## bare Cu(111), reaction Ru(EtCp)2 → C14H17Ru* + H* (by C-H scission; Ru(EtCp)2 = bis(ethylcyclopentadienyl)ruthenium) at a full inhibitor layer of pyrrole (bound by pyrrole → C4H4N* + ½ H2; 4.0 per nm²), less one molecule per cell,, 1.48 nm² cell
r²SCAN+rVV10 results
Bader charge of the reacting Cu atom at the transition state: 0.19 e
Bader charge of the reacting C atom at the transition state: -0.32 e
Bader charge of the reacting H atom at the transition state: -0.08 e